r²SCAN+rVV10 run on a free-standing (110) film of 2 cation layers cut from tetragonal (P42/nmc) ZrO2, indexed on a 3.6 × 3.6 × 5.2 Å cell, in-plane lattice relaxed, with areas as cut, bare (remark: not checked against measurements; the film left that phase as it relaxed, and what it became depends on the search) finished: mean bond length in cation layer 1 (counted from the surface, mean of both faces) = 2.057 Å
r²SCAN+rVV10 run on a free-standing (111) film of 5 cation layers cut from monoclinic (P21/c) Hf0.5Zr0.5O2, Hf and Zr in alternate planes, with 3 NH3 taken up on each face per 49 Å² cell (remark: not checked against measurements) finished: mean bond length in cation layer 1 (counted from the surface, mean of both faces) = 2.139 Å, mean bond length in cation layer 2 (counted from the surface, mean of both faces) = 2.132 Å, mean bond length in cation layer 3 (counted from the surface, mean of both faces) = 2.133 Å
r²SCAN+rVV10 run on Pmn21-HfO2 (polar orthorhombic) as a freestanding (011) slab 5 cation layers thick, indexed on a 3.4 × 5.1 × 3.8 Å cell, at -1.5% biaxial strain, bare, faces named by its polarization as cut (remark: not checked against measurements; the film left that phase as it relaxed, and what it became depends on the search) finished: mean bond length in cation layer 1 (counted from the polarization's positive face) = 2.100 Å, mean bond length in cation layer 2 (counted from the polarization's positive face) = 2.111 Å, mean bond length in cation layer 3 (counted from the polarization's positive face) = 2.109 Å, mean bond length in cation layer 4 (counted from the polarization's positive face) = 2.111 Å, mean bond length in cation layer 5 (counted from the polarization's positive face) = 2.100 Å
r²SCAN+rVV10 run on free-standing rutile (P42/mnm) GeO2(110) slab with 4 cation layers, 2×1 cell, with 2 HF taken up on each face per 36 Å² cell (remark: not checked against measurements) finished: mean bond length in cation layer 1 (counted from the surface, mean of both faces) = 1.884 Å, mean bond length in cation layer 2 (counted from the surface, mean of both faces) = 1.888 Å